First-principles data

When an N atom (bonded to 2 C and Zr; one of 3 alike) of intact adsorbed Zr(NMe2)4 on Ru(0001) surface with a monolayer of hydrogen adsorbed at fcc hollow sites (coverage 0.99 per nm²) is calculated with RPBE ΔSCF on r²SCAN+rVV10 geometries (remark: its lab check passed, but had no case like this; partly dissociated, with a bond stretched by over 18%; a bond of the surface opens; the hole is probably overscreened in this small cell; a charge-transfer final state, so the main line may lie higher), the core-level N 1s binding energy (from the Fermi level, calibrated to one measured line) is 397.60 eV.